## NiTi17N18 (P4/mmm)
r2SCAN results
bulk modulus B: 294 GPa